Simulation summary

According to DFT-r2SCAN, AuTaTiC in R3m has an average Ti Bader charge of 1.54 e, an average Ta Bader charge of 1.59 e, an average Au Bader charge of -1.06 e and an average C Bader charge of -2.07 e. According to r2SCAN+rVV10, IrTlRb₂Cl₆ in Pmmn has an average Rb Bader charge of 0.89 e, an average Tl Bader charge of 0.79 e, an average Ir Bader charge of 1.03 e and an average Cl Bader charge of -0.60 e. According to DFT-r2SCAN, SnZnMg₂Sr in I4mm has an average Sr Bader charge of 1.37 e, an average Mg Bader charge of 1.34 e, an average Zn Bader charge of -1.79 e and an average Sn Bader charge of -2.25 e. At the DFT-r2SCAN level, TaLiSiO₅ in C2/c shows an average Li Bader charge of 0.91 e, an average Ta Bader charge of 3.13 e, an average Si Bader charge of 3.33 e and an average O Bader charge of -1.48 e. According to DFT-r2SCAN, ScAlGe in Cmcm has an average Sc Bader charge of 1.48 e, an average Al Bader charge of 0.76 e and an average Ge Bader charge of -2.24 e. According to DFT-r2SCAN, Sc₆Ge₂SbTe₃ in C2/m has an average Sc Bader charge of 1.60 e, an average Ge Bader charge of -1.97 e, an average Sb Bader charge of -1.64 e and an average Te Bader charge of -1.33 e. According to r2SCAN+U, PuMgKBr₆ in P3̄1c has an average K Bader charge of 0.87 e, an average Mg Bader charge of 1.72 e, an average Pu Bader charge of 1.96 e and an average Br Bader charge of -0.76 e. At the DFT-r2SCAN level, Au₆Ca₂Ba in Immm shows an average Ba Bader charge of 1.36 e, an average Ca Bader charge of 1.45 e and an average Au Bader charge of -0.71 e. According to DFT-r2SCAN, Ag6AlF8 in P-3m1 has an average Ag Bader charge of 0.63 e, an average Al Bader charge of 2.64 e and an average F Bader charge of -0.80 e. According to DFT-r2SCAN, TaAgF₆ in C2/m has an average Ag Bader charge of 0.87 e, an average Ta Bader charge of 3.29 e and an average F Bader charge of -0.69 e. According to r2SCAN+rVV10, Bi₄Zn₂Ba₃ in C2/m has an average Ba Bader charge of 1.24 e, an average Zn Bader charge of 0.06 e and an average Bi Bader charge of -0.96 e. According to DFT-r2SCAN, Bi₂YLi₃ in P3̄m1 has an average Li Bader charge of 0.86 e, an average Y Bader charge of 1.72 e and an average Bi Bader charge of -2.15 e.